Computed values

Sn2GeSiO8 (No. 35), under uniaxial strain of -3% in the [001] direction
functional: rigid-ion Morse (force field)
ΔE vs. the undeformed cell: 13.66 meV per atom
stress along the uniaxial loading direction (positive for tension): -14.39 GPa

FeNi2Sn3 (No. 65)
functional: DFT (LDA)
calculated bandgap: 0.00 eV

VGe3 (No. 223)
functional: DFT-PBEsol
cell volume per atom: 15.8 Å3/atom

TlIn3SbBi3 (No. 38)
functional: DFT-PBEsol
D(E) averaged from about 0.2 eV below to about 0.2 eV above E_F: 0.319 states/eV per atom

Ba4NiNbO8 (No. 65)
functional: DFT-r2SCAN
maximum local spin moment: 1.090 μ_B

Ba3Sn2TiO9 (No. 123)
functional: DFT-PBEsol
cell volume per atom: 13.5 Å3/atom

wurtzite CuCl (P63mc), -1.6% uniaxial strain along [1-100]
functional: DFT-PBE
lattice constant a: 3.781 Å
c-axis length: 6.345 Å
mass density: 4.136 g/cm3
mean nearest-neighbour (NN) spacing: 2.326 Å
distance from copper to the closest atom in its first coordination shell: 2.326 Å
distance from Cu to its farthest first-shell neighbor: 2.359 Å
experiment: unstrained CuCl (wurtzite, P63mc): a = 3.91, c = 6.42 Å (298 K); unstrained CuCl (zincblende, F-43m): density 4.136 g/cm³

Ta3SbO10 (No. 6), under uniaxial strain of +0.8% in the [100] direction
functional: DFT-PBEsol
distance from O to its farthest first-shell neighbor: 2.037 Å